Relaxed structures from a DFT study of an O vacancy in amorphous In-Zn oxide (In:Zn = 1:1)

They can include metastable forms and reference structures, such as a clean host or a free molecule. Learned potentials proposed many of the starting structures, and made any amorphous part.

A periodic cell (In36O89Zn36, charge +2), relaxed in r2SCAN:
161
Lattice="12.7836 0 0 0 12.7836 0 0 0 12.7836" pbc="T T T"
O 2.269 3.732 0.234
O 8.194 5.302 0.17
O 5.329 7.002 0.213
In 10.351 5.544 0.288
Zn 8.667 0.938 0.467
O 10.691 1.09 0.543
Zn 1.102 2.254 0.468
In 7.6 7.273 0.52
Zn 5.228 9.026 0.49
In 4.334 12.308 0.502
Zn 5.934 2.482 0.558
O 9.765 7.655 0.602
O 12.254 6.249 0.694
Zn 1.496 10.348 0.759
O 7.872 2.688 0.987
O 2.487 6.623 0.984
Zn 10.768 2.9 1.288
In 11.715 8.152 1.29
In 1.105 5.085 1.412
In 7.715 10.826 1.479
O 12.611 3.365 1.631
O 5.405 4.123 1.628
O 6.939 8.965 1.561
In 12.009 12.669 1.557
O 2.829 11.37 1.814
O 0.942 0.933 1.983
O 4.099 8.67 1.99
O 8.401 12.678 2.001
O 4.013 1.227 2.085
In 7.747 4.447 2.148
O 0.588 9.226 2.114
O 5.735 11.562 2.109
O 10.011 4.455 2.208
Zn 5 6.785 2.278
O 6.987 6.484 2.591
In 2.26 7.883 2.7
In 3.978 3.237 2.878
O 11.307 11.451 3.021
O 2.072 3.897 3.119
In 2.498 0.21 3.211
O 0.802 6.417 3.25
In 4.303 10.357 3.196
In 5.794 0.507 3.359
In 0.357 2.524 3.518
Zn 7.128 8.263 3.525
O 11.086 8.337 3.484
O 8.508 10.159 3.616
Zn 12.322 9.928 3.692
In 9.392 12.157 3.7
O 11.092 1.806 3.784
O 3.79 6.639 3.866
O 5.44 2.4 4.097
O 8.197 3.978 4.14
In 10.277 3.767 4.289
In 11.863 6.649 4.444
O 2.834 9.23 4.368
O 4.138 12.207 4.367
O 5.689 9.317 4.457
O 7.33 12.605 4.581
O 1.409 1.147 4.74
Zn 9.647 8.915 4.716
O 12.5 4.19 4.815
In 1.63 5.256 4.839
Zn 6.988 10.67 4.91
Zn 8.095 5.83 5.096
Zn 6.734 3.251 5.198
O 10.16 5.798 5.177
Zn 4.449 5.575 5.339
O 8.063 7.833 5.309
Zn 4.301 8.196 5.307
O 6.247 5.163 5.473
O 3.175 4.208 5.625
O 12.772 9.972 5.593
Zn 1.927 10.263 5.634
Zn 11.048 1.131 5.652
O 9.857 12.358 5.676
O 0.44 6.707 6.022
O 10.442 2.885 6.335
Zn 4.164 12.627 6.285
Zn 11.265 11.08 6.363
In 7.905 0.083 6.65
O 2.391 11.786 6.643
O 7.283 2.201 6.723
O 10.196 9.443 6.665
Zn 12.149 3.78 6.791
O 7.462 10.746 6.773
In 1.351 0.843 6.879
O 4.737 7.102 6.894
Zn 0.447 8.434 6.887
O 12.12 0.059 6.974
O 8.32 4.968 7.122
Zn 10.004 5.984 7.159
O 5.817 12.725 7.241
In 8.075 8.852 7.261
O 3.499 1.481 7.359
O 2.29 8.993 7.424
O 0.897 2.857 7.491
In 6.303 5.561 7.526
In 2.92 3.616 7.618
Zn 5.593 1.879 7.708
In 8.899 3.02 7.8
O 5.071 3.904 8.009
O 2.342 5.645 7.999
O 11.489 5.129 8.1
O 9.219 0.883 8.179
O 9.177 7.362 8.287
Zn 2.337 10.775 8.296
Zn 6.044 11.137 8.414
In 3.301 7.444 8.457
Zn 10.63 8.695 8.524
Zn 11.22 0.667 8.56
O 12.447 8.103 8.72
In 0.492 6.04 8.835
O 6.778 9.293 8.944
O 1.409 0.566 9.125
O 4.096 11.387 9.082
In 3.499 0.755 9.527
O 11.439 2.309 9.548
O 6.571 6.007 9.51
Zn 0.699 2.475 9.594
O 5.399 1.642 9.707
O 8.888 3.993 9.692
Zn 8.524 6.054 9.706
O 2.895 2.959 9.776
O 1.284 10.631 9.93
O 7.302 11.908 9.903
Zn 8.989 0.166 9.964
In 4.92 3.773 10.081
In 11.034 4.316 10.119
Zn 6.121 7.784 10.088
O 9.895 9.608 10.125
O 1.741 7.158 10.234
O 4.231 8.279 10.213
O 0.4 4.461 10.265
O 10.934 12.525 10.421
In 0.592 8.814 10.633
In 7.83 10.076 10.719
In 3.633 10.351 10.847
Zn 6.518 0.627 10.919
O 10.181 6.162 10.864
In 0.938 12.434 11.009
Zn 2.129 4.231 11.186
O 3.832 5.297 11.17
O 8.388 1.366 11.363
Zn 11.213 1.588 11.444
Zn 9.983 8.014 11.369
O 7.674 8.083 11.352
O 3.044 12.43 11.518
O 0.418 1.566 11.603
In 8.257 3.485 11.696
O 6.139 3.7 11.715
In 10.835 10.842 11.658
In 3.175 7.21 11.886
O 11.798 8.946 12.008
O 10.445 3.58 12.098
O 2.278 9.244 12.119
O 5.232 10.55 12.179
O 8.869 10.876 12.455
O 5.845 0.737 12.684
Zn 5.06 5.072 12.711
O 12.72 11.479 12.713

A periodic cell (In36O89Zn36, charge +2), relaxed in HSE06:
161
Lattice="12.7836 0 0 0 12.7836 0 0 0 12.7836" pbc="T T T"
O 8.193 5.316 0.164
O 5.328 7.016 0.206
O 2.261 3.729 0.255
In 10.347 5.546 0.279
Zn 8.693 0.972 0.486
Zn 1.093 2.249 0.486
Zn 5.969 2.503 0.534
In 7.616 7.29 0.509
Zn 5.229 9.028 0.497
In 4.314 12.313 0.515
O 10.709 1.107 0.554
O 9.781 7.649 0.594
O 12.243 6.234 0.711
Zn 1.499 10.334 0.762
O 7.889 2.714 0.986
O 2.47 6.635 0.973
Zn 10.794 2.921 1.294
In 11.728 8.136 1.281
In 1.11 5.088 1.419
In 7.686 10.844 1.427
O 6.955 8.981 1.539
O 5.405 4.129 1.599
In 11.996 12.662 1.558
O 12.629 3.376 1.654
O 2.817 11.374 1.827
O 0.915 0.922 2.001
O 4.093 8.679 1.994
O 8.459 12.63 1.973
O 3.973 1.207 2.095
In 7.774 4.471 2.14
O 0.592 9.202 2.106
O 5.727 11.576 2.118
O 10.015 4.471 2.205
Zn 5.021 6.799 2.275
O 7.007 6.504 2.569
In 2.275 7.87 2.703
In 3.975 3.222 2.799
O 11.31 11.455 3.027
O 2.095 3.886 3.134
In 2.474 0.205 3.219
O 0.821 6.404 3.247
In 4.294 10.358 3.195
In 5.75 0.495 3.388
In 0.363 2.528 3.53
Zn 7.159 8.291 3.513
O 11.097 8.32 3.478
O 8.501 10.127 3.628
Zn 12.325 9.917 3.68
In 9.375 12.096 3.695
O 11.102 1.856 3.787
O 3.818 6.646 3.859
O 5.439 2.411 4.038
O 8.203 4.002 4.129
In 10.277 3.784 4.29
In 11.879 6.644 4.428
O 2.835 9.233 4.364
O 5.689 9.324 4.438
O 4.112 12.201 4.372
O 7.318 12.6 4.562
O 1.396 1.138 4.743
Zn 9.66 8.894 4.724
O 12.512 4.187 4.822
In 1.621 5.242 4.836
Zn 6.985 10.665 4.919
Zn 8.093 5.829 5.123
Zn 6.729 3.248 5.163
O 10.183 5.799 5.171
Zn 4.444 5.567 5.337
O 8.067 7.831 5.321
Zn 4.316 8.189 5.285
O 6.24 5.149 5.495
Zn 11.027 1.145 5.635
O 12.775 9.969 5.585
Zn 1.927 10.249 5.65
O 9.846 12.372 5.649
O 3.147 4.245 5.675
O 0.451 6.713 5.986
O 10.434 2.901 6.339
Zn 11.274 11.097 6.348
Zn 4.14 12.621 6.3
In 7.894 0.088 6.628
O 7.265 2.202 6.71
O 10.204 9.46 6.666
O 2.37 11.787 6.658
Zn 12.152 3.782 6.8
O 7.483 10.754 6.772
In 1.338 0.843 6.883
O 4.722 7.096 6.891
Zn 0.453 8.414 6.888
O 12.104 0.081 6.971
O 8.318 4.978 7.135
Zn 10.024 5.973 7.154
O 5.813 12.716 7.229
In 8.099 8.862 7.254
O 3.487 1.483 7.37
O 2.283 8.993 7.443
O 0.898 2.845 7.499
In 6.284 5.543 7.532
In 2.903 3.623 7.641
Zn 5.582 1.869 7.715
In 8.88 3.023 7.778
O 5.055 3.901 8.042
O 11.509 5.132 8.117
O 2.329 5.649 8.056
O 9.192 0.892 8.168
O 9.204 7.373 8.263
Zn 2.316 10.777 8.315
In 3.298 7.443 8.447
Zn 6.056 11.147 8.422
Zn 10.653 8.694 8.511
Zn 11.193 0.671 8.561
O 12.464 8.088 8.73
In 0.492 6.038 8.894
O 6.811 9.301 8.93
O 1.41 0.552 9.134
O 4.084 11.376 9.096
In 3.485 0.739 9.52
O 6.596 6.045 9.474
O 11.445 2.301 9.563
Zn 0.696 2.463 9.602
O 5.372 1.617 9.715
O 8.902 3.976 9.677
Zn 8.542 6.045 9.66
O 2.881 2.947 9.787
O 1.24 10.638 9.937
O 7.296 11.899 9.925
Zn 8.963 0.19 9.964
In 4.889 3.732 10.097
In 11.032 4.301 10.119
Zn 6.127 7.802 10.074
O 9.925 9.596 10.125
O 4.222 8.273 10.199
O 0.389 4.453 10.293
O 1.724 7.158 10.278
O 10.896 12.519 10.424
In 0.599 8.819 10.641
In 7.879 10.067 10.685
Zn 6.502 0.618 10.942
O 10.182 6.15 10.856
In 3.645 10.349 10.857
In 0.955 12.428 11.024
Zn 2.129 4.224 11.205
O 3.837 5.286 11.173
O 8.365 1.378 11.374
Zn 11.226 1.567 11.447
Zn 10.005 8.003 11.368
O 7.661 8.109 11.358
O 3.041 12.421 11.521
O 0.426 1.544 11.617
In 8.272 3.493 11.685
O 6.163 3.708 11.679
In 10.841 10.839 11.651
In 3.172 7.201 11.882
O 11.813 8.953 12.012
O 10.439 3.592 12.099
O 2.291 9.252 12.107
O 5.196 10.57 12.212
O 8.879 10.851 12.435
O 5.805 0.752 12.697
Zn 5.111 5.094 12.679
O 12.703 11.483 12.714

A periodic cell (In36O89Zn36, charge +2), relaxed in r2SCAN:
161
Lattice="12.7836 0 0 0 12.7836 0 0 0 12.7836" pbc="T T T"
O 8.098 5.171 0.263
O 5.323 7.064 0.267
In 10.276 5.556 0.354
Zn 8.717 0.848 0.515
Zn 5.864 2.543 0.525
In 4.226 12.358 0.519
O 10.718 1.026 0.588
In 7.546 7.259 0.577
O 9.649 7.657 0.605
Zn 5.372 9.257 0.639
Zn 1.343 1.892 0.669
Zn 1.472 10.348 0.757
O 12.084 6.373 0.911
O 2.422 6.56 1.02
O 10.699 10.4 1.178
Zn 10.935 2.845 1.264
In 11.575 8.391 1.308
O 0.061 3.349 1.436
In 8.581 10.431 1.428
O 3.179 1.6 1.639
O 7.55 2.265 1.584
O 5.352 4.152 1.612
In 0.916 5.255 1.571
O 7.061 9.063 1.635
In 11.805 12.294 1.603
O 2.761 11.399 1.782
O 4.154 8.722 2.03
O 8.485 12.466 2.036
O 0.591 0.767 2.136
In 7.663 4.348 2.204
O 9.992 4.301 2.171
O 0.607 9.255 2.168
O 5.466 11.9 2.24
Zn 4.973 6.787 2.322
O 6.954 6.505 2.634
In 2.284 7.948 2.748
In 6.622 0.718 2.849
In 3.941 3.203 2.888
In 2.365 0.263 3.142
O 2.043 3.953 3.052
In 4.279 10.455 3.231
O 0.799 6.513 3.365
In 0.303 2.532 3.501
Zn 7.054 8.329 3.612
O 11.135 8.338 3.623
O 11.482 11.661 3.572
O 3.649 6.487 3.725
O 8.574 10.106 3.718
O 11.058 1.918 3.809
Zn 12.346 9.926 3.765
O 5.426 2.184 3.891
In 9.436 12.079 3.87
O 8.119 3.981 4.189
In 10.21 3.805 4.297
O 2.783 9.227 4.438
O 3.516 11.979 4.5
In 11.898 6.644 4.583
O 5.611 9.415 4.584
O 7.425 12.665 4.59
O 1.455 1.327 4.775
O 12.506 4.286 4.781
In 1.721 5.246 4.772
Zn 9.67 8.855 4.805
Zn 6.941 10.772 4.902
Zn 6.553 3.188 5.127
Zn 7.978 5.828 5.108
O 10.109 5.826 5.138
Zn 4.461 5.879 5.32
Zn 1.977 10.728 5.337
O 8.017 7.823 5.36
O 6.147 5.1 5.492
Zn 11.046 1.155 5.64
O 3.284 4.334 5.646
O 0.124 10.082 5.654
Zn 4.123 8.589 5.751
O 9.836 12.415 5.85
O 0.527 6.698 6.202
Zn 4.104 12.699 6.21
O 10.413 2.913 6.323
Zn 11.328 11.142 6.366
In 7.901 0.118 6.719
O 7.228 2.222 6.687
Zn 12.133 3.754 6.748
O 10.238 9.488 6.683
Zn 0.717 8.595 6.785
O 7.453 10.779 6.775
O 2.32 11.863 6.816
In 1.311 0.918 6.912
O 12.101 0.16 7.019
O 4.769 7.126 6.963
O 8.259 5.015 7.118
Zn 9.926 6.03 7.102
O 5.764 12.735 7.16
In 8.103 8.896 7.277
O 3.505 1.511 7.358
O 2.618 8.914 7.357
O 0.909 2.945 7.484
In 2.964 3.602 7.564
In 6.249 5.526 7.558
Zn 5.588 1.863 7.739
In 8.85 3.061 7.737
O 11.377 5.117 8.01
O 5.083 3.876 8.114
O 9.185 0.988 8.292
O 2.43 5.561 8.29
O 9.242 7.412 8.293
Zn 2.42 10.669 8.264
In 0.39 6.127 8.438
Zn 6.03 11.164 8.376
Zn 10.723 8.755 8.509
Zn 11.199 0.75 8.622
In 3.388 7.405 8.61
O 12.587 8.192 8.629
O 6.791 9.309 8.937
O 4.144 11.356 9.089
O 1.384 0.635 9.162
In 3.481 0.677 9.491
O 6.598 6.054 9.52
O 8.921 4.014 9.627
Zn 8.536 6.086 9.644
O 5.355 1.589 9.735
O 11.554 2.333 9.686
Zn 0.797 2.556 9.728
O 2.835 3.041 9.762
O 7.3 11.986 9.824
O 1.421 10.56 9.927
Zn 9.014 0.214 10.093
In 11.046 4.352 10.101
O 0.33 4.671 10.096
Zn 6.18 7.82 10.135
O 9.911 9.607 10.112
In 4.846 3.646 10.175
O 1.851 7.099 10.304
O 4.3 8.285 10.313
Zn 2.175 4.948 10.401
O 10.971 12.544 10.486
In 0.658 8.753 10.644
In 7.845 10.129 10.645
O 10.091 6.125 10.923
In 3.613 10.361 10.877
Zn 6.467 0.536 10.974
In 0.937 12.435 10.978
O 3.837 5.244 11.322
Zn 9.968 8.004 11.341
O 7.658 8.157 11.428
O 8.296 1.417 11.491
Zn 11.381 1.561 11.545
O 3.03 12.449 11.469
In 8.31 3.516 11.571
O 0.601 1.628 11.72
O 6.213 3.713 11.712
In 10.855 10.794 11.736
O 11.815 8.829 11.898
In 3.268 7.276 12.028
O 10.423 3.598 12.127
O 2.295 9.21 12.171
O 5.176 10.645 12.209
O 8.763 11.15 12.224
O 5.654 0.84 12.647
O 0.045 11.473 12.628
Zn 5.266 5.162 12.689

A periodic cell (In36O89Zn36, charge +2), relaxed in HSE06:
161
Lattice="12.7836 0 0 0 12.7836 0 0 0 12.7836" pbc="T T T"
O 8.089 5.169 0.26
O 5.319 7.07 0.267
In 10.27 5.552 0.352
Zn 8.724 0.874 0.537
Zn 5.904 2.548 0.503
In 4.224 12.342 0.522
O 10.721 1.032 0.599
In 7.555 7.262 0.57
O 9.658 7.639 0.594
Zn 5.385 9.247 0.649
Zn 1.331 1.891 0.68
Zn 1.477 10.335 0.76
O 12.07 6.361 0.936
O 2.413 6.568 1.023
O 10.707 10.384 1.171
Zn 10.958 2.859 1.26
In 11.582 8.382 1.3
In 8.6 10.431 1.408
O 0.083 3.365 1.452
O 3.16 1.597 1.648
O 7.546 2.257 1.608
O 5.359 4.148 1.595
In 0.919 5.27 1.584
O 7.09 9.067 1.616
In 11.802 12.295 1.595
O 2.752 11.412 1.782
O 4.149 8.737 2.039
O 8.478 12.449 2.033
O 0.578 0.764 2.147
O 9.982 4.302 2.163
In 7.669 4.351 2.195
O 0.61 9.236 2.164
Zn 4.979 6.799 2.325
O 5.438 11.916 2.259
O 6.96 6.516 2.618
In 3.95 3.19 2.839
In 2.296 7.944 2.76
In 6.611 0.712 2.853
In 2.355 0.266 3.138
O 2.07 3.955 3.059
In 4.265 10.462 3.237
O 0.815 6.507 3.375
In 0.316 2.538 3.508
O 11.454 11.653 3.544
Zn 7.073 8.347 3.602
O 11.143 8.324 3.629
O 3.667 6.509 3.743
O 8.573 10.095 3.716
O 11.076 1.958 3.806
Zn 12.338 9.922 3.754
O 5.425 2.196 3.867
In 9.418 12.056 3.862
O 8.117 4 4.175
In 10.203 3.815 4.286
O 2.785 9.232 4.439
O 3.492 11.981 4.499
In 11.907 6.637 4.575
O 5.611 9.427 4.569
O 7.421 12.665 4.581
O 1.444 1.317 4.773
O 12.524 4.287 4.779
In 1.716 5.235 4.77
Zn 9.678 8.85 4.805
Zn 6.944 10.77 4.914
Zn 6.557 3.189 5.115
Zn 7.97 5.829 5.12
O 10.125 5.818 5.124
Zn 4.451 5.856 5.339
Zn 1.977 10.733 5.348
O 8.024 7.828 5.366
O 6.144 5.093 5.515
Zn 11.034 1.169 5.626
O 0.125 10.089 5.642
O 3.247 4.36 5.697
Zn 4.133 8.574 5.732
O 9.828 12.434 5.823
O 0.503 6.7 6.197
Zn 4.092 12.708 6.214
O 10.4 2.924 6.314
Zn 11.331 11.161 6.355
In 7.896 0.127 6.703
O 7.217 2.224 6.691
Zn 12.131 3.753 6.742
O 10.243 9.507 6.683
Zn 0.716 8.589 6.775
O 7.474 10.79 6.776
O 2.315 11.874 6.831
In 1.303 0.918 6.914
O 12.092 0.177 7.016
O 4.754 7.121 6.969
O 8.252 5.014 7.128
Zn 9.93 6.015 7.088
O 5.765 12.733 7.158
In 8.125 8.908 7.269
O 3.499 1.518 7.371
O 2.604 8.913 7.366
O 0.905 2.931 7.481
In 2.945 3.607 7.593
In 6.235 5.511 7.569
In 8.843 3.061 7.723
Zn 5.578 1.862 7.751
O 11.379 5.11 8.008
O 5.066 3.881 8.15
O 9.167 0.992 8.284
O 2.404 5.58 8.298
O 9.263 7.42 8.263
Zn 2.42 10.663 8.27
In 0.372 6.125 8.434
Zn 6.049 11.173 8.39
Zn 10.739 8.753 8.499
Zn 11.183 0.753 8.627
In 3.375 7.41 8.605
O 12.6 8.179 8.641
O 6.832 9.318 8.928
O 4.146 11.338 9.098
O 1.396 0.623 9.175
In 3.48 0.638 9.473
O 6.623 6.086 9.49
O 8.936 4.001 9.613
Zn 8.554 6.085 9.607
O 5.32 1.575 9.747
O 11.559 2.331 9.698
Zn 0.797 2.546 9.74
O 2.808 3.064 9.766
O 1.421 10.554 9.939
O 7.296 11.974 9.856
Zn 8.992 0.228 10.097
In 11.049 4.345 10.102
O 0.311 4.696 10.098
Zn 6.186 7.837 10.122
O 9.938 9.589 10.118
In 4.809 3.618 10.196
O 1.867 7.105 10.331
O 4.298 8.281 10.297
Zn 2.164 4.972 10.394
O 10.941 12.536 10.485
In 0.674 8.748 10.647
In 7.888 10.116 10.629
O 10.086 6.112 10.915
In 3.619 10.349 10.883
Zn 6.453 0.535 10.991
In 0.967 12.425 10.992
O 3.833 5.234 11.334
Zn 9.995 7.989 11.345
O 7.641 8.177 11.439
O 8.282 1.434 11.505
Zn 11.386 1.528 11.541
In 8.317 3.528 11.547
O 3.04 12.436 11.464
O 0.601 1.602 11.728
O 6.222 3.714 11.684
In 10.869 10.787 11.732
O 11.838 8.829 11.899
In 3.271 7.271 12.031
O 10.413 3.611 12.128
O 2.307 9.206 12.167
O 5.141 10.643 12.236
O 8.79 11.122 12.213
O 0.04 11.476 12.625
O 5.63 0.841 12.661
Zn 5.28 5.166 12.675
